Computed values

1. RuB2 [Pmmn], +1.6% biaxial strain in the (001) plane: DFT (LDA) density of states within about 0.2 eV of the Fermi energy 0.218 states/eV per atom
2. ZrSnSe4, 2D slab, keeping the ZrTiSe4 lattice: DFT-PBE density of states within about 0.2 eV of the Fermi energy 0.210 states/eV per atom
3. WMoN2 [P-3m1]: revTPSS density of states within about 0.2 eV of the Fermi energy 0.450 states/eV per atom, mean carrier speed at the Fermi energy 7.184 10⁵ m/s
4. Ti3Ga [P63/mmc], on the lattice of Ti3Sn: DFT (LDA) (remark: doubtful) density of states within about 0.2 eV of the Fermi energy 0.832 states/eV per atom